Calculated properties

We ran PET-OMAD-S (machine-learned potential) on In5N3As2 [R3m] and found that its formation energy is 0.11 eV per atom.
We ran HSE06 on Nb2Sn3S3Se7 [P3m1] (remark: doubtful: it includes the strain energy of another functional's geometry) and found that its formation energy is -0.57 eV per atom.
When PbZnPt3Sb [P1] is calculated with r2SCAN, the formation energy is -0.40 eV per atom.
When InNa5F8 [R-3m] (R-3m before relaxation) is calculated with PBEsol, the formation energy is -2.66 eV per atom.